{"compound": "reaction 9 RhSi(s) + Si3H8(g) → 3 Rh3Si4(s) + 4 H2(g)", "method": "r2SCAN+rVV10//rev-vdW-DF2", "remark": "not checked against measurements", "reaction energy without zero-point or thermal corrections [eV]": -0.96, "reaction free energy ΔG(T = 200 °C, pi = 1 bar for each gas) [eV]": -2.40, "reaction free energy ΔG(T = 300 °C, pi = 1 bar for each gas) [eV]": -2.66, "reaction free energy ΔG(T = 400 °C, pi = 1 bar for each gas) [eV]": -2.93}
{"compound": "the reaction TiCpCl3(g) + 3 Al(CH3)3(g) → TiAl(s) + AlCp(g) + AlCl3(g) + 9/4 C2H4(g) + 9/2 CH4(g)", "method": "optB88-vdW//rev-vdW-DF2", "remark": "this method missed its lab check, putting depositions too far uphill", "reaction energy without zero-point or thermal corrections [eV]": 1.31, "reaction free energy ΔG(T = 200 °C, pi = 1 bar for each gas) [eV]": -0.87, "reaction free energy ΔG(T = 300 °C, pi = 1 bar for each gas) [eV]": -1.31, "reaction free energy ΔG(T = 400 °C, pi = 1 bar for each gas) [eV]": -1.73}
{"compound": "reaction 3 Al(CH3CH(CH2)CH3)3(g) + 1/2 [Cu(iPr-amd)]2(g) → CuAl2(s) + Al(CH3CH(CH2)CH3)2(iPr-amd)(g) + 7 CH3C(CH2)CH3(g) + 7/2 H2(g)", "system": "iPr-amd: N,N'-diisopropylacetamidinate", "method": "rev-vdW-DF2", "remark": "this method missed its lab check, putting depositions too far uphill", "reaction energy without zero-point or thermal corrections [eV]": 2.27, "reaction free energy ΔG(T = 200 °C, pi = 1 bar for each gas) [eV]": -4.30, "reaction free energy ΔG(T = 300 °C, pi = 1 bar for each gas) [eV]": -5.46, "reaction free energy ΔG(T = 400 °C, pi = 1 bar for each gas) [eV]": -6.63}
{"compound": "reaction Rh(EtCp)(chd)(g) + 9/4 CH3OH(g) → Rh(s) + 13/2 C2H4(g) + 9/4 CO(g)", "system": "chd: 1,3-cyclohexadiene", "method": "optB88-vdW//rev-vdW-DF2", "remark": "this method missed its lab check, putting depositions too far uphill", "reaction energy without zero-point or thermal corrections [eV]": 4.66, "reaction free energy ΔG(T = 200 °C, pi = 1 bar for each gas) [eV]": -0.28, "reaction free energy ΔG(T = 300 °C, pi = 1 bar for each gas) [eV]": -1.20, "reaction free energy ΔG(T = 400 °C, pi = 1 bar for each gas) [eV]": -2.10}
{"compound": "the reaction Co(CO)4(g) + 2 SiH4(g) → CoSi2(s) + 4 CO(g) + 4 H2(g)", "method": "rev-vdW-DF2", "remark": "this method missed its lab check, putting depositions too far uphill", "reaction energy without zero-point or thermal corrections [eV]": 0.57, "reaction free energy ΔG(T = 200 °C, pi = 1 bar for each gas) [eV]": -2.52, "reaction free energy ΔG(T = 300 °C, pi = 1 bar for each gas) [eV]": -3.10, "reaction free energy ΔG(T = 400 °C, pi = 1 bar for each gas) [eV]": -3.69}
{"compound": "reaction 27/4 RhSi(s) + [RhCl3]2(g) → 7/4 Rh5Si3(s) + 3/2 SiCl4(g)", "method": "rev-vdW-DF2", "remark": "this method missed its lab check, putting depositions too far uphill", "reaction energy without zero-point or thermal corrections [eV]": -7.29, "reaction free energy ΔG(T = 200 °C, pi = 1 bar for each gas) [eV]": -7.53, "reaction free energy ΔG(T = 300 °C, pi = 1 bar for each gas) [eV]": -7.58, "reaction free energy ΔG(T = 400 °C, pi = 1 bar for each gas) [eV]": -7.62}
{"compound": "overall reaction TiF4 (g) + 3SiH3CH3 (g) → TiSi2 (s) + SiF4 (g) + 3H2 (g) + 3CH4 (g)", "method": "rev-vdW-DF2", "remark": "this method missed its lab check, putting depositions too far uphill", "reaction energy without zero-point or thermal corrections [eV]": -2.26, "reaction free energy ΔG(T = 200 °C, pi = 1 bar for each gas) [eV]": -3.37, "reaction free energy ΔG(T = 300 °C, pi = 1 bar for each gas) [eV]": -3.61, "reaction free energy ΔG(T = 400 °C, pi = 1 bar for each gas) [eV]": -3.86}
{"compound": "reaction Nb(CH3O)5(g) + 4 SiH3Cl(g) → NbSi2(s) + 2 SiCl2(g) + 5 CO(g) + 27/2 H2(g)", "method": "rev-vdW-DF2", "remark": "this method missed its lab check, putting depositions too far uphill", "reaction energy without zero-point or thermal corrections [eV]": 11.83, "reaction free energy ΔG(T = 200 °C, pi = 1 bar for each gas) [eV]": 0.38, "reaction free energy ΔG(T = 300 °C, pi = 1 bar for each gas) [eV]": -1.56, "reaction free energy ΔG(T = 400 °C, pi = 1 bar for each gas) [eV]": -3.51}
{"compound": "reaction Ir(Me-amd)(CO)2(g) + SiH3CH3(g) → IrSi(s) + 3/2 CH3CHNCH3(g) + 1/2 CH2NH(g) + 2 CO(g) + 3/2 H2(g)", "system": "Me-amd: N,N'-dimethylacetamidinate", "method": "rev-vdW-DF2", "remark": "this method missed its lab check, putting depositions too far uphill", "reaction energy without zero-point or thermal corrections [eV]": 1.04, "reaction free energy ΔG(T = 200 °C, pi = 1 bar for each gas) [eV]": -1.38, "reaction free energy ΔG(T = 300 °C, pi = 1 bar for each gas) [eV]": -1.83, "reaction free energy ΔG(T = 400 °C, pi = 1 bar for each gas) [eV]": -2.28}
{"compound": "reaction 5 MoO2Br2(g) + 8 SiCl4(g) + 21 H2(g) → Mo5Si3(s) + 5 SiBr2Cl2(g) + 22 HCl(g) + 10 H2O(g)", "method": "RPBE//rev-vdW-DF2", "remark": "this method missed its lab check, putting depositions too far uphill", "reaction energy without zero-point or thermal corrections [eV]": 9.89, "reaction free energy ΔG(T = 200 °C, pi = 1 bar for each gas) [eV]": 8.21, "reaction free energy ΔG(T = 300 °C, pi = 1 bar for each gas) [eV]": 7.47, "reaction free energy ΔG(T = 400 °C, pi = 1 bar for each gas) [eV]": 6.76}
{"compound": "reaction TaBr5(g) + 7/3 [AlI3]2(g) + 7 H2(g) → Al3Ta(s) + 5/3 AlBr3(g) + 14 HI(g)", "method": "RPBE//rev-vdW-DF2", "remark": "this method missed its lab check, putting depositions too far uphill", "reaction energy without zero-point or thermal corrections [eV]": 11.59, "reaction free energy ΔG(T = 200 °C, pi = 1 bar for each gas) [eV]": 7.26, "reaction free energy ΔG(T = 300 °C, pi = 1 bar for each gas) [eV]": 6.46, "reaction free energy ΔG(T = 400 °C, pi = 1 bar for each gas) [eV]": 5.69}
{"compound": "the reaction MoF6(g) + 7 SiH3Cl(g) → MoSi2(s) + 3/2 SiF4(g) + 7/2 SiCl2(g) + 21/2 H2(g)", "method": "rev-vdW-DF2", "remark": "this method missed its lab check, putting depositions too far uphill", "reaction energy without zero-point or thermal corrections [eV]": -3.51, "reaction free energy ΔG(T = 200 °C, pi = 1 bar for each gas) [eV]": -8.02, "reaction free energy ΔG(T = 300 °C, pi = 1 bar for each gas) [eV]": -8.86, "reaction free energy ΔG(T = 400 °C, pi = 1 bar for each gas) [eV]": -9.71}
{"compound": "the reaction Mo(CH2CHCHCH2)3(g) + 12 O2(g) → Mo(s) + 12 CO2(g) + 9 H2(g)", "method": "RPBE//rev-vdW-DF2", "remark": "this method missed its lab check, putting depositions too far uphill", "reaction energy without zero-point or thermal corrections [eV]": -48.32, "reaction free energy ΔG(T = 200 °C, pi = 1 bar for each gas) [eV]": -53.98, "reaction free energy ΔG(T = 300 °C, pi = 1 bar for each gas) [eV]": -54.90, "reaction free energy ΔG(T = 400 °C, pi = 1 bar for each gas) [eV]": -55.85}
{"compound": "reaction Pt(CH3)2(CO)2(g) + SiH3N(CH3)2(g) → PtSi(s) + CH3NCH2(g) + 2 CO(g) + 2 H2(g) + 2 CH3(g)", "method": "optB88-vdW//rev-vdW-DF2", "remark": "this method missed its lab check, putting depositions too far uphill", "reaction energy without zero-point or thermal corrections [eV]": 4.13, "reaction free energy ΔG(T = 200 °C, pi = 1 bar for each gas) [eV]": 0.45, "reaction free energy ΔG(T = 300 °C, pi = 1 bar for each gas) [eV]": -0.20, "reaction free energy ΔG(T = 400 °C, pi = 1 bar for each gas) [eV]": -0.85}
{"compound": "reaction 2 Ru(dmbd)(CO)3(g) + 3 SiH4(g) → Ru2Si3(s) + 4 CH3CCH(g) + 6 CO(g) + 8 H2(g)", "system": "dmbd: 2,3-dimethylbutadiene", "method": "r2SCAN+rVV10//rev-vdW-DF2", "remark": "this method missed its lab check, putting depositions too far uphill", "reaction energy without zero-point or thermal corrections [eV]": 10.69, "reaction free energy ΔG(T = 200 °C, pi = 1 bar for each gas) [eV]": 0.83, "reaction free energy ΔG(T = 300 °C, pi = 1 bar for each gas) [eV]": -0.97, "reaction free energy ΔG(T = 400 °C, pi = 1 bar for each gas) [eV]": -2.77}
{"compound": "reaction 4 CoAl(s) + Co(iPr-dad)2(g) → 4 AlN(s) + 5 Co(s) + 8 C(s) + 8 CH4(g)", "system": "iPr-dad: 1,4-diisopropyl-1,4-diazabutadiene", "method": "optB88-vdW//rev-vdW-DF2", "remark": "this method missed its lab check, putting depositions too far uphill", "reaction energy without zero-point or thermal corrections [eV]": -13.22, "reaction free energy ΔG(T = 200 °C, pi = 1 bar for each gas) [eV]": -18.00, "reaction free energy ΔG(T = 300 °C, pi = 1 bar for each gas) [eV]": -18.84, "reaction free energy ΔG(T = 400 °C, pi = 1 bar for each gas) [eV]": -19.67}